DFT results

Calculations on P21/c Hf0.5Zr0.5O2 with 6.25% of the cations replaced by Lu, charge-balanced by O vacancies at 1.56% site concentration (fully relaxed, single Hf15Zr15Lu2O63 SQS) with DFT (r2SCAN) (remark: not checked against measurements) yield a direction-averaged optical permittivity of 4.63. With DFT-PBEsol, we obtain for Ge-doped monoclinic ZrO2 (space group P21/c), 6.25% of cation sites, with the dopants filling adjacent cation planes one after another normal to the b axis of the polar phase (Zr30Ge2O64 periodic cell, no epitaxial constraint, relaxed lattice) (remark: not checked against measurements) a direction-averaged optical permittivity of 5.25. With DFT (r2SCAN), we obtain for strontium-doped tetragonal Hf0.5Zr0.5O2 (space group P42/nmc) with Sr on 6.25% of its cation sites and compensating vacancies on 3.12% of its O sites (in-plane cell vectors of the polar phase's (111) plane scaled by -2% biaxial strain, own orientation of lowest energy, one special quasi-random Hf15Zr15Sr2O62 cell) (remark: not checked against measurements; the tetragonal cell is distorted, and is tetragonal only on average) a direction-averaged optical permittivity of 4.75. Calculations on lead-doped tetragonal ZrO2 (space group P42/nmc) with Pb on 9.38% of its cation sites and compensating vacancies on 4.69% of its O sites (fully relaxed, single Zr29Pb3O61 SQS) with DFT-PBEsol (remark: not checked against measurements; the tetragonal cell is distorted, and is tetragonal only on average) yield a direction-averaged optical permittivity of 5.71. With hybrid DFT (HSE06), we obtain for P21/c monoclinic Hf0.5Zr0.5O2 with cation-site Al (12.5%) and anion-site F (6.25%) (fully relaxed, single Hf14Zr14Al4O60F4 SQS) (remark: not checked against measurements) a direction-averaged optical permittivity of 4.14. Calculations on tetragonal (P42/nmc) ZrO2 co-doped with 6.25 at.% La and 6.25 at.% Ta (cation basis) (in-plane cell vectors of the polar phase's (001) plane scaled by -2% biaxial strain, own orientation of lowest energy, one special quasi-random Zr28La2Ta2O64 cell) with r2SCAN+rVV10 (remark: not checked against measurements) yield a direction-averaged optical permittivity of 5.09. With DFT-PBEsol, we obtain for polar orthorhombic HfO2 containing Zr on 75% of the cation sites in a planar arrangement, adjacent cation planes normal to the a axis being filled in turn (Zr24Hf8O64 periodic cell, no epitaxial constraint, relaxed lattice) (remark: not checked against measurements) a direction-averaged optical permittivity of 5.43. With DFT (LDA), we obtain for monoclinic (P21/c) ZrO2 with La on 6.25% of the cation sites and compensating vacancies on 1.56% of the O sites, with the dopants filling adjacent cation planes in turn, normal to the polar phase's c axis (stress-free, Zr30La2O63 cell) (remark: not checked against measurements) a direction-averaged optical permittivity of 5.27. With r2SCAN+rVV10, we obtain for monoclinic (P21/c) ZrO2 with Y on 12.5% of the cation sites and W on 6.25% of the cation sites (stress-free, one quasi-random Zr26Y4W2O64 cell) (remark: not checked against measurements) a direction-averaged optical permittivity of 4.92. Calculations on monoclinic (P21/c) ZrO2 with Si on 6.25% of the cation sites and Sn on 6.25% of the cation sites (stress-free, one quasi-random Zr28Si2Sn2O64 cell) with r2SCAN+rVV10 (remark: not checked against measurements; the monoclinic phase is strongly distorted; a more distorted form of the stress-free monoclinic phase is lower) yield a direction-averaged optical permittivity of 4.74. With DFT (r2SCAN), we obtain for tetragonal (P42/nmc) Hf0.5Zr0.5O2 (clamped to the polar phase's (011) plane at 0% biaxial strain, in its own lowest orientation, one quasi-random Hf16Zr16O64 cell) (remark: not checked against measurements) a direction-averaged optical permittivity of 4.89. With DFT (LDA), we obtain for zinc-doped tetragonal Hf0.5Zr0.5O2 (space group P42/nmc) with Zn on 9.38% of its cation sites and compensating vacancies on 4.69% of its O sites (fully relaxed, single Zr15Hf14Zn3O61 SQS) (remark: not checked against measurements; the tetragonal cell is distorted, and is tetragonal only on average) a direction-averaged optical permittivity of 5.22. With DFT-PBEsol, we obtain for polar orthorhombic (Pca21) Hf0.5Zr0.5O2 with La on 6.25% of the cation sites and F on 3.12% of the anion sites (stress-free, one quasi-random Hf15Zr15La2O62F2 cell) (remark: not checked against measurements) a direction-averaged optical permittivity of 5.22. Calculations on monoclinic P21/c ZrO2 co-doped with Sr (3.12%) and W (3.12%) on the cation sublattice (fully relaxed, single Zr30SrWO64 SQS) with hybrid DFT (HSE06) (remark: not checked against measurements) yield a direction-averaged optical permittivity of 4.53. With DFT (LDA), we obtain for Y- and Nb-codoped o-ZrO2 (Pca2₁), Y at 3.12% and Nb at 3.12% of the cation sublattice (fully relaxed, single Zr30YNbO64 SQS) (remark: not checked against measurements) a direction-averaged optical permittivity of 5.52. With hybrid DFT (HSE06), we obtain for P21/c HfO2 with 6.25% of the cations replaced by Lu, charge-balanced by O vacancies at 1.56% site concentration (fully relaxed, single Hf30Lu2O63 SQS) (remark: not checked against measurements) a direction-averaged optical permittivity of 4.21. With DFT-PBEsol, we obtain for polar orthorhombic (Pca21) Hf0.25Zr0.75O2 with Y on 12.5% of the cation sites and compensating vacancies on 3.12% of the O sites (fully relaxed, single Zr21Hf7Y4O62 SQS) (remark: not checked against measurements; a more distorted form of the stress-free polar phase is lower) a direction-averaged optical permittivity of 5.23. Calculations on Ti-doped t-ZrO2 (P42/nmc, 12.5% Ti on cation sites) (fully relaxed, single Zr28Ti4O64 SQS) with DFT-PBEsol (remark: not checked against measurements; the tetragonal cell is distorted, and is tetragonal only on average) yield a direction-averaged optical permittivity of 5.71. With DFT-PBEsol, we obtain for tetragonal (P42/nmc) HfO2 with Be on 3.12% of the cation sites and compensating vacancies on 1.56% of the O sites (clamped to the polar phase's (111) plane at 0% biaxial strain, in its own lowest orientation, one quasi-random Hf31BeO63 cell) (remark: not checked against measurements; the tetragonal cell is distorted, and is tetragonal only on average; the atoms moved further after the cell was relaxed, which leaves some stress) a direction-averaged optical permittivity of 5.05. Calculations on polar orthorhombic (Pca21) ZrO2 with Al on 6.25% of the cation sites and compensating vacancies on 1.56% of the O sites (fully relaxed, single Zr30Al2O63 SQS) with hybrid DFT (HSE06) (remark: not checked against measurements) yield a direction-averaged optical permittivity of 4.58. With DFT (LDA), we obtain for tetragonal (P42/nmc) ZrO2 with Ba on 3.12% of the cation sites and Nb on 6.25% of the cation sites (stress-free, one quasi-random Zr29Nb2BaO64 cell) (remark: not checked against measurements; the cell is held, and may deform if free) a direction-averaged optical permittivity of 5.62. Calculations on ZrO2:La,Y (P21/c monoclinic), La on 3.12% and Y on 3.12% of cation sites, compensating vacancies on 1.56% of O sites (fully relaxed, single Zr30LaYO63 SQS) with hybrid DFT (HSE06) (remark: not checked against measurements) yield a direction-averaged optical permittivity of 4.46. Calculations on polar orthorhombic (Pca21) HfO2 with Sn on 6.25% of the cation sites (stress-free, one quasi-random Hf30Sn2O64 cell) with DFT (r2SCAN) (remark: not checked against measurements) yield a direction-averaged optical permittivity of 4.70. With DFT (r2SCAN), we obtain for polar orthorhombic (Pca21) HfO2 with Sc on 6.25% of the cation sites and compensating vacancies on 1.56% of the O sites (fully relaxed, single Hf30Sc2O63 SQS) (remark: not checked against measurements) a direction-averaged optical permittivity of 4.67.